With r2SCAN+rVV10, we obtain for Bi2PN in Cmc21 an average volume per atom of 25.3 Å3/atom.